Simulation summary

| crystal | space group | theory | remark | result |
|---|---|---|---|---|
| MnAlI3 | R-3 | r2SCAN+U+rVV10 | - | highest magnetic moment on any atom 4.62 Bohr magnetons; saturation magnetization 0.00 T; FM stabilisation energy against the most favourable competing order -3 meV per magnetic atom |
| Ti₂NiAg₂ | No. 139 | r2SCAN | the magnetic order is undecided | highest magnetic moment on any atom 0.64 Bohr magnetons; saturation magnetization 0.35 T; unsigned degree of spin polarisation at EF 36 %; FM stabilisation energy against the most favourable competing order 3 meV per magnetic atom |
| Fe₅Al₃ | No. 47 | r2SCAN | - | highest magnetic moment on any atom 2.75 Bohr magnetons; saturation magnetization 1.39 T; unsigned degree of spin polarisation at EF 23 %; FM stabilisation energy against the most favourable competing order 57.4 meV per magnetic atom |
| CoMnAl₂O₆ | No. 146 | r2SCAN+U | - | highest magnetic moment on any atom 2.66 Bohr magnetons; saturation magnetization 0.00 T; FM stabilisation energy against the most favourable competing order -1 meV per magnetic atom |
| K2NiAs2 | Cmcm | r2SCAN | the magnetic order is undecided | highest magnetic moment on any atom 0.14 Bohr magnetons; saturation magnetization 0.04 T; unsigned degree of spin polarisation at EF 49 % |
| K₃Cr₂V₂F₁₃ | No. 139 | r2SCAN | the magnetic order is undecided | highest magnetic moment on any atom 2.34 Bohr magnetons; saturation magnetization 0.00 T; unsigned degree of spin polarisation at EF 0.00 %; FM stabilisation energy against the most favourable competing order -9 meV per magnetic atom |
| Au₇SnRuSb₇F₄₈ | No. 1 | r2SCAN+rVV10 | the magnetic order is undecided | highest magnetic moment on any atom 2.98 Bohr magnetons; saturation magnetization 0.05 T; FM stabilisation energy against the most favourable competing order 0.0 meV per magnetic atom |
| Ni₅Pd₄ | No. 12 | r2SCAN | - | highest magnetic moment on any atom 1.04 Bohr magnetons; saturation magnetization 0.58 T; unsigned degree of spin polarisation at EF 67 %; FM stabilisation energy against the most favourable competing order 10 meV per magnetic atom |
| CoCd3 | I4/mmm | r2SCAN+rVV10 | - | highest magnetic moment on any atom 1.86 Bohr magnetons; saturation magnetization 0.00 T; unsigned degree of spin polarisation at EF 0.00 %; FM stabilisation energy against the most favourable competing order -5 meV per magnetic atom |
| SrCe₂O₂ | No. 139 | r2SCAN | the magnetic order is undecided | highest magnetic moment on any atom 0.98 Bohr magnetons |
| CoFe₅N₆ | No. 5 | r2SCAN | - | highest magnetic moment on any atom 3.08 Bohr magnetons; saturation magnetization 0.00 T; unsigned degree of spin polarisation at EF 0.00 % |
| Gd6WO12 | R-3 | r2SCAN | - | highest magnetic moment on any atom 6.83 Bohr magnetons; saturation magnetization 0.00 T; FM stabilisation energy against the most favourable competing order -5 meV per magnetic atom |
| PbNi₂Re₂TeO₁₄ | No. 143 | r2SCAN+U+rVV10 | - | highest magnetic moment on any atom 1.73 Bohr magnetons; saturation magnetization 0.00 T; FM stabilisation energy against the most favourable competing order -2.3 meV per magnetic atom |
| Zn26ZrSe27 | F-43m | r2SCAN+rVV10 | the magnetic order is undecided | highest magnetic moment on any atom 0.90 Bohr magnetons; saturation magnetization 0.02 T |
| Ni₂O₃ | No. 12 | r2SCAN+U | - | highest magnetic moment on any atom 1.65 Bohr magnetons; saturation magnetization 0.00 T; FM stabilisation energy against the most favourable competing order -64 meV per magnetic atom |
| YbAl₂GeTe₅ | No. 160 | r2SCAN+D4 | the magnetic order is undecided | highest magnetic moment on any atom 0.09 Bohr magnetons; saturation magnetization 0.00 T; unsigned degree of spin polarisation at EF 74 % |
| Al₁₅CrN₁₆ | No. 156 | r2SCAN | - | highest magnetic moment on any atom 2.25 Bohr magnetons; saturation magnetization 0.00 T; FM stabilisation energy against the most favourable competing order -5 meV per magnetic atom |
| InV3O6 | C2/m | r2SCAN+rVV10 | the magnetic order is undecided | highest magnetic moment on any atom 1.13 Bohr magnetons; saturation magnetization 0.33 T; unsigned degree of spin polarisation at EF 100 %; FM stabilisation energy against the most favourable competing order 2 meV per magnetic atom |
| Zr₇Sn₁₆TcO₄₇F | No. 8 | PBE0 | the magnetic order is undecided | highest magnetic moment on any atom 2.51 Bohr magnetons; saturation magnetization 0.05 T |
| Fe₂WAl | No. 225 | PBEsol | - | highest magnetic moment on any atom 0.90 Bohr magnetons; saturation magnetization 0.00 T; unsigned degree of spin polarisation at EF 0.00 %; FM stabilisation energy against the most favourable competing order -25 meV per magnetic atom |
| KBa₄Hf₅N₁₀ | No. 85 | r2SCAN | the magnetic order is undecided | highest magnetic moment on any atom 0.08 Bohr magnetons; saturation magnetization 0.02 T; unsigned degree of spin polarisation at EF 23 %; FM stabilisation energy against the most favourable competing order 0.0 meV per magnetic atom |
| Sc2WAl3 | Cmcm | r2SCAN | the magnetic order is undecided | highest magnetic moment on any atom 0.22 Bohr magnetons; saturation magnetization 0.10 T; unsigned degree of spin polarisation at EF 8 %; FM stabilisation energy against the most favourable competing order 0.0 meV per magnetic atom |
| AgCu₄O₅ | No. 87 | r2SCAN+rVV10 | - | highest magnetic moment on any atom 0.52 Bohr magnetons; saturation magnetization 0.00 T |
| Mg3Co8Ni12B6 | Fm-3m | r2SCAN | the magnetic order is undecided | highest magnetic moment on any atom 1.32 Bohr magnetons; saturation magnetization 0.44 T; unsigned degree of spin polarisation at EF 44 %; FM stabilisation energy against the most favourable competing order 4 meV per magnetic atom |